inward diffusion of N at the Al/Ru-terminated RuAl(110) surface, 1.3 N atoms/nm², from its most stable site up to 2.15 Å deep to that 2.15 to 4.3 Å deep by r²SCAN+rVV10 on rescaled rev-vdW-DF2 geometries (remark: not checked against measurements; the slab may have a lower magnetic state) -> overall ΔE‡ (no ZPE correction) 1.54 eV
inward diffusive transport of hydrogen at the stepped (211)-oriented Rh surface, θ_H = 9.9 nm⁻² (7 atoms/cell), least-bound adatom, IS: lowest on-surface minimum, FS: lowest subsurface minimum at depth ≤ 2.15 Å, rest of the adlayer still adsorbed by BEEF-vdW on rescaled rev-vdW-DF2 geometries (remark: not checked against measurements; the saddle leads to a state with another adatom moved) -> overall ΔE‡ (no ZPE correction) 0.69 eV
outward diffusion of B at the Ni-terminated δ-Ni2Si(100) surface, axes b < a < c, 1.9 B atoms/nm², from its most stable site 2.15 to 4.3 Å deep to that up to 2.15 Å deep by r²SCAN+rVV10 on rescaled rev-vdW-DF2 geometries (remark: not checked against measurements; a host atom moved far off its site; metastable, as a structure with a displaced host atom lies lower; a whole plane shifted sideways, so it may depend on the slab's size) -> overall ΔE‡ (no ZPE correction) 0.60 eV
F-terminated bixbyite In₂O₃(111) (3.4 F nm⁻²), ligand transfer F* + HBr → Br* + HF, which hands Br to a top In atom (originally bonded to 3 O and 3 F), simulation cell with a 1.78 nm² cross-section parallel to the surface by RPBE//r²SCAN+rVV10 (remark: r2SCAN+rVV10 missed its lab check on barriers; a barrierless path may exist; a more strongly bound state lies off this path; the reagent may bind far more strongly at the surface's O) -> E_a,overall (largest rise from any state to a later one, incl. desorption) 0.72 eV
F diffusion toward the bulk at the W(100) surface, 1.2 × 10¹⁴ F atoms/cm², from the preferred adsorption site to the preferred site up to 2.15 Å below the surface by r²SCAN+rVV10 on rescaled rev-vdW-DF2 geometries (remark: not checked against measurements) -> overall ΔE‡ (no ZPE correction) 7.11 eV
inward hopping of O atoms at the Ti₅Si₃(0001) surface with Si/Ti termination, 2.1 × 10¹⁴ O atoms/cm², from the preferred adsorption site to the preferred site up to 2.15 Å below the surface by RPBE on rescaled rev-vdW-DF2 geometries (remark: not checked against measurements) -> overall ΔE‡ (no ZPE correction) 1.26 eV
noncrystalline Ta₂O₅ surface with 4.7 OH per 100 Å², etch step *Ta + *OH + HI(g) → *Ta-I + H2O(g) (HI turning OH into H2O), before the step the site Ta has bonds to O of 1.86, 1.90, 1.93, 1.97, 2.16 and 2.17 Å, 1.27 nm² slab cell by r²SCAN+rVV10 (remark: not checked against measurements; a better way to the gas may need less; a higher saddle may lie on the way; one patch of a glass that a learned potential made; the saddle covers only a later part of the step; the surface is metastable, as it has a lower form) -> effective activation energy E_a,eff (largest rise from any state to any subsequent state, desorption included) 0.62 eV
otherwise clean GaN(112̄0) surface, reaction H2O(g) + C2H5* → OH* + C2H6(g) (exchange with a surface group; the molecule's H atom bonds to the surface group's C atom, and the rest of the molecule stays on the surface) at a surface Ga atom, H adsorbed on a neighbouring N atom, 1.14 nm² slab cell by rev-vdW-DF2//r²SCAN+rVV10 (remark: not checked against measurements; the path ends above the lowest product, and the step's own rise may be far lower) -> E_a,overall incl. desorption (largest energy increase from any state to a later one) 1.32 eV
inward hopping of O atoms at the TiSi(210) surface with Si/Ti termination, axes b < c < a, the most weakly bound atom of an adsorbed layer of 10.3 O atoms/nm² (10 per cell), with the others left on the surface, from its most stable site up to 2.15 Å deep to that 2.15 to 4.3 Å deep by RPBE on rescaled rev-vdW-DF2 geometries (remark: not checked against measurements) -> overall ΔE‡ (no ZPE correction) 2.79 eV
Si(100)-(2×1):H (one H per dimer atom), reaction Si-H* + Zr(NEtMe)4 → Si-NEtMe* + ZrH(NEtMe)3 (ligand's swap with surface hydrogen), calculated in a cell of 1.18 square nanometers by rev-vdW-DF2//r²SCAN+rVV10 (remark: not checked against measurements; the saddle covers only part of the step) -> overall ΔE‡ including the desorption step (greatest rise from any state to any that follows it) 1.26 eV
fluorinated (0001)-oriented alpha-phase Al₂O₃, fluorine areal density 10.2×10¹⁴ cm⁻², ligand transfer F* + AlCl2(CH3) → Cl* + AlFCl(CH3), which hands Cl to a top Al atom (originally bonded to 2 O and 2 F), simulation cell with a 1.37 nm² cross-section parallel to the surface by ωB97M-V//r²SCAN+rVV10 (remark: r2SCAN+rVV10 missed its lab check on barriers; a higher saddle may lie on the way; a lower path may exist; a more strongly bound state lies off this path; the starting site has a lower form) -> E_a,overall (largest rise from any state to a later one, incl. desorption) 1.58 eV
a-AlF₃, ligand transfer F* + Sn(acac)2 → acac* + SnF(acac), which hands acac to a top Al atom (originally bonded to 5 F), simulation cell with a 1.39 nm² cross-section parallel to the surface by rev-vdW-DF2//r²SCAN+rVV10 (remark: r2SCAN+rVV10 missed its lab check on barriers; a higher saddle may lie on the way; a lower path may exist; a more strongly bound state lies off this path; one site of one small amorphous model; the barrier may be largely the molecule's release from another site; the saddle may be that of another motion) -> E_a,overall (largest rise from any state to a later one, incl. desorption) 2.23 eV
outdiffusion of fluorine at the NiAl(100) surface with Al termination, least tightly bound of 3 adsorbed F per cell (4.5 per nm²), returning to its most stable surface site from its most stable site up to 2.15 Å below, with the others kept on the surface by rev-vdW-DF2 (remark: not checked against measurements; metastable, as a structure with another adatom moved lies lower; a lower minimum on the inner side makes the barrier from there higher; the saddle leads to a state with another adatom moved) -> overall ΔE‡ (no ZPE correction) 0.68 eV, change in the energy barrier on including zero-point energy -0.03 eV, prefactor of the rate constant at 300 °C 8.4e+12 s⁻¹
ZrO₂(1̄11) (monoclinic, fluorinated surface, 18.0 F/nm²), ligand transfer F* + AlCl2(CH3) → Cl* + AlFCl(CH3), which hands Cl to a top Zr atom (originally bonded to 5 F and 3 O), simulation cell with a 1.33 nm² cross-section parallel to the surface by ωB97M-V//r²SCAN+rVV10 (remark: r2SCAN+rVV10 missed its lab check on barriers; a higher saddle may lie on the way; a more strongly bound state lies off this path; the barrier may be largely the molecule's release from another site; the starting site has a lower form; the surface is metastable, as it has a lower form) -> E_a,overall (largest rise from any state to a later one, incl. desorption) 1.62 eV
low-cristobalite SiO₂(101) with 4.9 single silanol groups per square nanometre, reaction O-MoCl4* + iPrOH → O-MoCl3(OiPr)* + HCl (co-reactant's ligand exchange; following O-H* + MoCl5 → O-MoCl4* + HCl; the grafted Mo is bonded to one O of the surface), cell cross-section 1.63 nm² parallel to the surface by HSE06-D3(BJ)//r²SCAN+rVV10 with a CCSD(T) cluster correction (remark: r2SCAN+rVV10 missed its lab check on barriers; the path ends above the lowest product, and the step's own rise may be far lower) -> E_a,overall incl. desorption (largest energy increase from any state to a later one) 1.15 eV
hydroxylated β-Ga2O3(010), with 5.8 terminal OH and 5.8 bridging OH per nm², reaction O-H* + MgCp2 → O-Mg(C5H5)* + CpH (first ligand exchange), 1.37 nm² cell by HSE06-D3(BJ)//r²SCAN+rVV10 (remark: r2SCAN+rVV10 missed its lab check on barriers; a higher saddle may lie on the way; the path ends above the lowest product, and the step's own rise may be far lower) -> E_a,overall incl. desorption (largest energy increase from any state to a later one) 0.76 eV